First-principles data

ZrTi2Ta6 (C2/m) by SOGGA11 -> volume 18.9 Å³ per atom
CuC2N3 (Cmcm) by HSE06+D3(BJ) (remark: doubtful) -> hole mass (harmonic mean over directions) 1.047 m_e
FeCu9Zn2 (P4/mmm) by DFT-PBEsol -> density 8.930 g/cm³, mean distance to the nearest neighbour 2.544 Å, lattice constant a 3.618 Å, lattice constant c 10.78 Å, mean distance from the Cu site to its 12 nearest neighbours 2.552 Å
CdCr2GeO6 (#146), cell parameters taken from CdCr2SnO6 by DFT-PBEsol -> bulk modulus 154 GPa
CrIr7 (#225) by DFT-PBEsol -> longitudinal speed of sound in a polycrystal 5.659 km/s, transverse speed of sound in a polycrystal 3.341 km/s, elastic Debye temperature 459.3 K
HgTlN3O6 (R3) by vdW-DF-cx (remark: doubtful) -> hole mass (harmonic mean over directions) 1.458 m_e
FeSb2O6 (#162), 33% unlike-species pairs, P-31m ordering by DFT-r2SCAN -> energy of formation -1.47 eV per atom
CrMn3P4 (#6) by DFT-PBEsol -> density of states within about 0.2 eV of the Fermi level 0.787 states/eV per atom, spin polarisation near the Fermi level -1.23 %, largest spin moment on one atom 1.155 μB
W2Mo4AlGa (#1) by SevenNet-0 (machine-learned potential) -> energy of formation -0.21 eV per atom
Li2GeO3 (Cc) by SevenNet-l3i5 (machine-learned potential) -> energy of formation -1.95 eV per atom
CsRhSe2 (#166) by v2-sregTM -> hole mass (harmonic mean over directions) 1.062 m_e
BiSb3As4Te4 (#8) by optB88-vdW (remark: doubtful: it includes the strain energy of another functional's geometry) -> energy of formation 0.03 eV per atom
PtNO2F6 (#65) by DFT (LDA) -> net moment 0.10 μB per atom
In5AlP3Sb3 (#38) by BEEF-vdW -> volume 25.6 Å³ per atom
La2Ni2O5 (#15), under 6 GPa by DFT-r2SCAN -> volume 12.1 Å³ per atom
NiPd7B4 (Cm), -2.4% uniaxial strain along [001] by DFT-r2SCAN -> lattice constant a 9.380 Å, lattice constant b 6.326 Å, lattice constant c 6.665 Å, density 9.544 g/cm³, mean distance to the nearest neighbour 2.054 Å, shortest distance from Ni to its first shell of neighbours 1.977 Å